[r²SCAN] EuMn₂AsN (Cmcm) (remark: the magnetic order is undecided): magnetization M = 1.40 Bohr magnetons per atom
[r2SCAN+rVV10] CdZn₃TeSe₃ (R3m): calculated bandgap = 1.30 eV